Calculated properties

* Ga2SbAs (space group Pna21), (210) surface: r²SCAN+rVV10 surface energy per unit area 0.67 J/m2
* monoclinic O8 Pb2 Tc3 (space group P2/m, no. 10), (001) slab: r²SCAN surface energy per unit area 0.95 J/m2
* rhombohedral Br1 Cl1 Gd1 (space group R3m, no. 160), (0001) slab: r²SCAN+rVV10 surface energy per unit area 0.11 J/m2
* KTlHg2Te4 (space group I-42m), (211) surface: r²SCAN+rVV10 (remark: perhaps lowered by a distortion) surface energy per unit area 0.20 J/m2
* tetragonal Nb1 O4 W1 (space group I4_1md, no. 109), (211) slab: r²SCAN surface energy per unit area 1.55 J/m2
* Na5PI2 (space group R-3m), (0001) surface: r²SCAN surface energy per unit area 0.23 J/m2
* monoclinic Cr2 Ge2 Ti1 Zr1 (space group P2_1/m, no. 11), (102) slab: r²SCAN surface energy per unit area 1.95 J/m2
* monoclinic Ca1 Mn1 O6 Y1 Zr1 (space group Cc, no. 9), (010) slab: r²SCAN surface energy per unit area 1.23 J/m2
* Ba5Fe8Ru2As10 (space group I4/m), (001) surface: r²SCAN surface energy per unit area 0.98 J/m2
* trigonal Mn11 Nb4 V3 (space group P-3m1, no. 164), (10-14) slab: r²SCAN surface energy per unit area 2.21 J/m2
* orthorhombic Li1 N4 Nb2 Ta1 (space group Pnnm, no. 58), (101) slab: r²SCAN surface energy per unit area 2.27 J/m2
* tetragonal Be13 C5 N2 (space group I-4m2, no. 119), (001) slab: r²SCAN surface energy per unit area 1.76 J/m2
* orthorhombic Se3 Si1 Sn1 (space group Ibam, no. 72), (100) slab: r²SCAN+rVV10 surface energy per unit area 0.11 J/m2
* Fe4GeO8 (space group R3m), (02-21) surface: r²SCAN surface energy per unit area 1.15 J/m2
* rhombohedral Ni4 O8 Sr1 (space group R-3m, no. 166), (0001) slab: r²SCAN surface energy per unit area 0.83 J/m2
* cubic Hf3 N6 W1 (space group Ia-3, no. 206), (111) slab: r²SCAN surface energy per unit area 1.28 J/m2